First-principles data

Compound  System  Method  Lowest optical phonon frequency at Γ (imaginary shown as negative) [cm^-1]
4H-Ge  uniaxial strain ε = -1.6% along [11-20]  GFN1-xTB (tight binding)  40.98